First-principles data

Experiment gives Cu2ZnSiS4 (α, orthorhombic) a band gap of 3.04 eV. Within HSE, stannite Cu2ZnSiS4 (space group I-42m) is found to have a theoretical band gap of 2.55 eV.

UAlSi (space group I4<sub>1</sub>md) was studied in r²SCAN, where its D<sub>calc</sub> equals 7.87 g/cm^3, its energy relative to the most stable decomposition products equals -16 meV per atom, its energy of cohesion equals 4.95 eV atom⁻¹ and its total density of states (TDOS) at E<sub>F</sub> equals 0.18 per eV per atom.

RhO(OH) (space group P21/c) was studied in r²SCAN, where its total magnetic moment per atom equals 0.00 μ_B/atom.

Within r²SCAN, Mn<sub>6</sub>SiBC<sub>2</sub> (space group Amm2) is found to have a mean atomic volume of 10.2 A^3/atom.

Within DD-r²SCANH with spin-orbit coupling, wolframite-type gallium niobate is found to have a theoretical band gap of 5.32 eV.

Within r²SCAN+U, VTcCl6 (space group P-31m) is found to have a total magnetic moment per atom of 0.00 μ_B/atom.

Experimentally, Li3PS4 (amorphous) has a Young's modulus of 23 GPa (75Li2S-25P2S5 glass, approximate, ultrasonic velocities). Within r²SCAN, lithium thiophosphate (space group Pmn2<sub>1</sub>) is found to have an elastic shear modulus of 15 GPa and an E-modulus of 38 GPa.

Experiment gives MgAlO(PO4) (phase not stated) a formation enthalpy of -2394 kJ/mol, or -3.102 eV/atom. MgAlO(PO<sub>4</sub>) (space group C2/c) was studied in r²SCAN, where its enthalpy of formation equals -2.92 eV atom⁻¹.

Cs<sub>2</sub>TlCuF<sub>6</sub> (space group Fm-3m) was studied in GGA-PBE, where its enthalpy of formation equals -2.11 eV atom⁻¹.

Cd<sub>2</sub>PtS<sub>4</sub> (space group Cmmm) was studied in r²SCAN+rVV10, where its D<sub>calc</sub> equals 6.02 g/cm^3, its energy relative to the most stable decomposition products equals 62 meV per atom and its energy of cohesion equals 3.59 eV atom⁻¹.

Sr<sub>3</sub>CoO<sub>5</sub> (space group P6<sub>3</sub>mc) was studied in r²SCAN+U, where its mean atomic volume equals 15.3 A^3/atom.

ZnZrF6 (space group P-31c) was studied in GGA-PBE, where its enthalpy of formation equals -3.19 eV atom⁻¹.